1. Nb(HPO3)2 (P-1, triclinic): r²SCAN+rVV10 nearest-neighbour H–P distance 1.39 Å, nearest-neighbour P–O distance 1.52 Å, nearest-neighbour Nb–O distance 1.98 Å
2. Sm2O2(CN2) (P-3m1, trigonal), S substituting for N: r²SCAN with HSE06 band edges (remark: further charges may be stable) N_unpaired (q = +1) 0.00, N_unpaired (q = 0) 1, N_unpaired (q = -1) 0.00
3. Sr1.125Ca1.875SiO (Pnma, orthorhombic), randomly mixed alloy: r²SCAN+rVV10 (remark: The cell didn't keep the structure that is given, since the atoms of one kind of site moved 0.30 Å together, so its values are those of a distorted form) V/N 22 Å³ per atom
4. γ-bismuth triborate, Sn substituting for Bi: r²SCAN with HSE06 band edges 300 K emission peak width (FWHM) for capture of a CBM electron by the 0 charge state 0.73 eV
5. Ag2GeO3 (silver metagermanate) (P212121, orthorhombic), C substituting for O, at (0.19, 0.64, 0.71), Wyckoff 4a: r²SCAN with HSE06 band edges (2+/+) double donor level above the valence band 0.41 eV, (2+/+) double donor level below the conduction band 0.90 eV, (+/0) donor level above the valence band 0.71 eV, donor ionization energy (+/0) 0.60 eV
6. Pd3(AsO4)2 (P-1), (011) surface, ending in Pd over 2 O: r²SCAN E_surf 0.6 J m⁻²
7. ordered PbZr0.8Ti0.2O3 (Cm, monoclinic), Ti-site vacancy: HSE06 (remark: further charges may be stable) (+/0) donor level above the valence band 0.68 eV, donor ionization energy (+/0) 3.32 eV, (0/4−) transition level above the valence band 1.09 eV, (0/4−) transition level below the conduction band 2.91 eV
8. α-ZrSi (Pnma), neutral Zr vacancy, Zr-rich: r²SCAN formation energy without structural relaxation 4.22 eV, change in total magnetization 0.0 Bohr magnetons
9. FeSi2 (iron disilicide) (Cmce, orthorhombic), P substituting for Si, Wyckoff site 16g, x = 0.13, y = 0.23, z = 0.45: r²SCAN with HSE06 band edges (remark: further charges may be stable) N_unpaired (q = +1) 0.00, N_unpaired (q = 0) 1
10. pyrochlore yttrium pyrogermanate, Mg substituting for Y: r²SCAN with HSE06 band edges (remark: further charges may be stable) acceptor ionization energy (0/−) 1.19 eV, (0/−) acceptor level below the conduction band 4.00 eV
11. HgCd4O5 (I4/m), (100) surface, ending in half a plane of HgO over CdO: r²SCAN WF 4.9 eV
12. Al3BC3 (P63cm, hexagonal), native Al interstitial: r²SCAN with HSE06 band edges acceptor ionization energy (0/−) 1.85 eV, (0/−) acceptor level below the conduction band 0.73 eV, (−/2−) double acceptor level above the valence band 2.26 eV, (−/2−) double acceptor level below the conduction band 0.31 eV
13. Ti2MnCoRh2Ga2 (100) surface (P-4m2, tetragonal), terminated by TiMnRhGa over TiCoRhGa and, on the other side, terminated by TiCoRhGa over TiMnRhGa: r²SCAN γ_avg 1.98 J m⁻², directionally averaged mean tensile surface stress f 2.4 N/m
14. SrO2 (strontium peroxide) (C2/c, monoclinic), Sr-site vacancy: r²SCAN with HSE06 band edges (remark: further charges may be stable) acceptor ionization energy (0/−) 1.23 eV, (0/−) acceptor level below the conduction band 3.95 eV, (−/2−) double acceptor level above the valence band 1.54 eV, (−/2−) double acceptor level below the conduction band 3.63 eV
15. AlGeTe3 (10-13) surface (P-31m, trigonal), terminated by Te over Te, a half layer of Ge, Te, Al, Te and Te: r²SCAN+rVV10 out-of-plane displacement of outer tellurium atoms (positive away from the slab centre) -0.18 Å
16. ThNBr (thorium nitride bromide) (P4/nmm, tetragonal), N-on-Br antisite defect: r²SCAN+rVV10 with HSE06 band edges (remark: further charges may be stable) N_unpaired (q = +4) 0.00, N_unpaired (q = +3) 1, N_unpaired (q = +1) 1, N_unpaired (q = 0) 0.00, N_unpaired (q = -2) 0.00